r²SCAN+rVV10 run on a free-standing (100) film of 6 cation layers cut from rutile (P42/mnm) GeO2, 2×2 cell, with 3 HF taken up on each face per 51 Å² cell (remark: not checked against measurements; sensitive to the arrangement of H) finished: avg. bond length of OH bound to 2 cations (higher-E_vac face) = 1.90 Å, average partial charge (Bader) on OH attached to 2 cations on the face where the vacuum level is higher = -0.59 e